O vacancy near the o-HfO$_2$(100)/a-SiO$_2$ interface, 0.7 Å from interface 1, on the orthorhombic HfO$_2$ side | HISS (remark: one site in one model; the defect moves or rebonds away from this site; the same calculation in HSE06 missed its lab check) | CTL (+2/0) relative to the o-HfO$_2$ VBM 5.95 eV
a shorted capacitor of tetragonal (P4mm) PbZr0.5Ti0.5O3 (001) between Cr(001) electrodes, 16 cation planes thick, ending in (Zr,Ti)O2 below and PbO above, ordered alloy, bcc Cr strained to fit the film, abrupt single-domain model | r2SCAN+rVV10 (remark: not checked against measurements; sensitive to spin; carriers spilled into the film in r2SCAN+rVV10, so barriers and fields reflect a pinned band edge, not the interface; electrons in the film probably pin an interface's barrier; such voltages were far off in lab checks, mostly with the wrong sign) | built-in potential at zero displacement field (top minus bottom electron barrier) 0.03 V
Ni(CH$_2$CHCH$_2$)$_2$ on the Ni/Si-terminated (111) surface of NiSi at an initial CH$_3$ coverage of 5.2 nm⁻², periodic surface cell of 1.16 square nanometres | RPBE//rev-vdW-DF2 (remark: the same calculation in rev-vdW-DF2 missed its lab check on clean surfaces) | adsorption energy E$_{ads}$ (negative = bound) 0.35 eV
aqueous ligand substitution [Sn(H$_3$SiO$_4$)(OH)$_3$(H$_2$O)$_2$] + H$_4$SiO$_4$ → [Sn(H$_3$SiO$_4$)$_2$(OH)$_2$(H$_2$O)$_2$] + H$_2$O, ligand, in any protonation state: silicate | ωB97M-V/C-PCM//B3LYP-D4 with no outer waters (remark: not checked against measurements, and ωB97M-V/SMD's mean absolute error on binding constants is 9.3 log units) | logarithmic equilibrium constant log K at 25 °C 3.3
Ti-substituted beta-Ga$_2$O$_3$ (C2/m, Ga-site fraction 1.67%, dopant concentration 6.3×10²⁰ cm⁻³), neutral dopant in a periodic supercell, site coordinated by 6 O, undoped r2SCAN lattice parameters, without SOC | LAK on r2SCAN geometries (remark: not checked against measurements; dopant states pin the Fermi level, so the carrier count is an estimate) | mean energy of the lowest Ti d minority-channel level in the conduction band above the VB edge 5.31 eV | lower edge of the lowest minority-spin Ti d band in the conduction band relative to the VBM 5.20 eV | maximum energy of the lowest minority-spin Ti d-like conduction-band resonance above E$_{VBM}$ 5.40 eV | fractional occupation of the lowest minority-spin Ti d level in the CB 0.0 % | share on Ti of the lowest minority-spin Ti d level in the conduction band 76 %
bare Si$_{0.5}$Ge$_{0.5}$(100) with buckled dimers (p(2×2)), etch step (*Ge)(*GeCl)(*Si)SiCl → the surface without it + SiCl2(g) (SiCl2 leaving, with its neighbour's Cl; once the site has reacted with 1 Cl2), lateral cell size: 1.22 nm² | RPBE//r2SCAN+rVV10 (remark: r2SCAN+rVV10 missed its lab check on desorption; for the first to leave a perfect terrace; one random arrangement of the alloy) | reaction energy for infinitely separated products 2.99 eV
formation of Mo(NH$_3$)P(PF$_3$)$_3$* and PF$_3$* from Mo(NH$_3$)P(PF$_3$)$_4$* on the Mo/N-terminated (001) facet of β-phase Mo$_2$N | harmonic transition-state theory on RPBE//rev-vdW-DF2 | log₁₀ of the forward rate constant k$_f$ (s⁻¹) at 200 °C 6.1 | log₁₀ of the forward rate constant k$_f$ (s⁻¹) at 300 °C 7.5 | log₁₀ of the forward rate constant k$_f$ (s⁻¹) at 400 °C 8.5 | log10 k$_b$ (s⁻¹ per site, unit coverages) at 300 °C 2.7
amorphous In-Ga-Zn-O (In:Ga:Zn = 4:1:1), O atom (bonded to 1 In and 2 Zn; 3.09 Å from the defect) at interstitial H (charge +1; as a hydroxyl; nearest metals In at 2.5 Å, In at 2.5 Å, In at 2.8 Å, In at 3.0 Å and In at 3.3 Å) | LAK on r2SCAN geometries (remark: such values missed their lab check; a learned potential made the glass) | ¹⁷O quadrupolar coupling constant C_Q 4.92 MHz
sinoite (disilicon dinitride oxide), Al$_\text{Si}$–V$_\text{O}$, charge -1, C1 symmetry, local vibrational mode: the highest of 2, mostly of atoms other than the defect's Al, in a phonon gap | RPBE at r2SCAN's lattice (remark: its lab check passed, but had no case like this) | vibrational frequency in the harmonic approximation 852 cm-1
near-interface O vacancy in HfO$_2$/Si(001), 6.5 Å into the amorphous HfO2 from interface 1, the upper (001) face of Si against HfO2, total charge 0, reaction: the O vacancy + H2 → 2 H on its cations | HSE06 (remark: one path at one site in one model; the start was held apart, and is no minimum; the H2 is bound to the site; not checked against measurements) | energy of the initial state with respect to the neutral site plus free H$_2$ 0.77 eV
low-density amorphous structure of InGaZnO$_4$ at 5.53 grams per cubic centimetre, O atom (bonded to 1 In and 3 Zn; 3.05 Å from the defect) at two interstitial H from a split H2 (charge 0; as one H on metal and a hydroxyl; the metals nearest to either H are Zn at 1.7 Å, Zn at 1.7 Å, Zn at 2.3 Å, Ga at 2.4 Å and Ga at 2.6 Å) | LAK on r2SCAN geometries (remark: such values missed their lab check; a learned potential made the glass) | ¹⁷O quadrupolar coupling constant C_Q 2.52 MHz
a-InGaO (In:Ga = 1:5), Ga atom (bonded to 5 O; 2.57 Å from the defect) at interstitial H (charge -1; as a hydroxyl; nearest metals Ga at 2.6 Å, Ga at 2.6 Å, Ga at 2.8 Å, Ga at 2.8 Å and In at 3.0 Å) | LAK on r2SCAN geometries (remark: such values missed their lab check; a learned potential made the glass; the structure isn't a minimum in HSE06; metals trap two of the electrons, and in HSE06 such forms are almost never as stable as charge +1; includes a lasting rearrangement of the glass) | gallium-71 quadrupolar coupling C_Q 16.3 MHz
InAl$_3$As$_4$ in P-43m, #215, H$_\text{i}$ center, alloy with ordered site occupancies | r2SCAN with HSE06 band edges (remark: a lower state may be missing) | most positive stable charge state 1 e | lower limit of the stable charge states -1 e
oxygen interstitial (O_i) in amorphous In-Zn oxide with In:Zn = 1:3, site whose q = 0 relaxed structure is a peroxide, cation distances 1.98 Å (Zn) and 2.00 Å (Zn) for one O, 1.99 Å (Zn) and 2.14 Å (In) for the other | HSE06 (remark: a learned potential made the glass; not checked against measurements, and a related check on crystals missed; one site in one model; includes a lasting rearrangement of the glass) | (2−/0) CTL above the VBM 1.60 eV
a-InGaO (In:Ga = 3:1), Ga atom (bonded to 4 O at 1.80 to 1.88 Å), quenched sample no. 7, free of defects | r²SCAN (remark: such values missed their lab check; a learned potential made the glass) | gallium-71 quadrupolar coupling C_Q 17.9 MHz | electric-field-gradient (EFG) asymmetry η 0.73
4H-SiC in P63mc, F on C's site next to a vacancy of Si, 4H polytype, charge -3, on the Si site with 4 C at 1.88 to 1.89 Å and the C site with 4 Si at 1.88 to 1.90 Å, atom: C with 3 Si at 1.77 Å, 2.1 Å from the defect | PBEsol ΔSCF on r2SCAN geometries (remark: such values missed their lab check) | C 1s core-level shift relative to the same site in the perfect crystal -2.93 eV | C 1s core-level shift with respect to the site-averaged pristine bulk value -2.96 eV
third intermediate in the aqueous cleavage of the Si-O bond of Si(NH2)2(OH)-OSiH3 (a cluster model of silicon oxynitride) by HF with HCl, 3 further explicit waters, etchant at 1 mol/L, its parts already together, associative path; at this point: adduct | B3LYP-D4/C-PCM | length of the Si–O bond to the leaving group 1.628 Å | length of the new Si-F bond 1.636 Å | angle subtended at the central atom by the added group and the leaving group 117 degrees
sapphire (alumina), N$_\text{O}$–Cu$_\text{i}$, charge +1, C1 symmetry, atom: the defect's N, with 4 Al and 1 Cu as neighbours | RPBE at r2SCAN's lattice | largest wavenumber from the one-atom partial Hessian (rest of the 80-site supercell frozen, one k-point) 746 cm-1
aqueous cleavage of the Si-O bond of Si(OH)3-OB(OH)2 (a cluster model of borosilicate glass) by F⁻ with NH4⁺, 1 M pre-complexed etchant, +3 explicit H2O, associative route | r2SCAN-D4/SMD//B3LYP-D4 (remark: this method missed its lab check) | Gibbs energy of activation at 25 °C taken as the largest increase from the reactants or any preceding minimum 47.2 kJ mol⁻¹ | log10 of the Eyring rate constant per bond (s⁻¹) at 25 °C and 1 M preassociated etchant 4.5
Ge vacancy with added H near the interface of pseudomorphic Si0.5Ge0.5 on Si(001), 3.5 Å from interface 1 on the Si$_{0.5}$Ge$_{0.5}$ side | HSE06 (remark: one site in one model; one charge is only metastable; this method missed its lab check) | thermodynamic charge transition level ε(+1/0) referenced to the Si$_{0.5}$Ge$_{0.5}$ valence band maximum -0.20 eV
layered hexagonal (held flat) Al0.67Sc0.33N with Zn on 2.08% of the cation sites and Ti on 2.08% of the cation sites, stress-free, one quasi-random Al30Sc16TiZnN48 cell | LDA (remark: the same calculation in HSE06 missed its lab check) | calculated band gap (counting any defect levels) 1.43 eV
CH$_3$CH(CH$_2$)CH$_3$ elimination from surface-bound Al(CH$_3$CH(CH$_2$)CH$_3$)3Cl, giving adsorbed Al(CH$_3$CH(CH$_2$)CH$_3$)2Cl and adsorbed CH$_3$CH(CH$_2$)CH$_3$, on Al-terminated D023 ZrAl$_3$(110) | rev-vdW-DF2 (remark: this method puts whole depositions too far uphill) | Δ$_r$E for separately adsorbed species -0.57 eV
bare amorphous HfO2, etch step *HfBr + HBr(g) → *HfBr-Br + H (on 1 O) (HBr splitting its H-Br bond; once the site has reacted with 1 HBr), 1.19 nm² cell | rev-vdW-DF2//r2SCAN+rVV10 (remark: not checked against measurements; a barrierless path may exist; a lower path may exist; one patch of a glass that a learned potential made; the product is barely a minimum) | reverse barrier -0.01 eV
gadolinium-doped HfO$_2$ in the polar Pca2_1 phase, Gd on 6.25% of cation sites with compensating V_O on 1.56% of O sites, (001) film under 0% biaxial strain, one quasirandom Hf$_{30}$Gd$_2$O$_{63}$ supercell, lowest of the unconstrained polarization-reversal paths found, 32 f.u. reversed | HSE06 on r2SCAN+rVV10 geometries (remark: 4f levels left out) | calculated band gap (at the transition state) 5.25 eV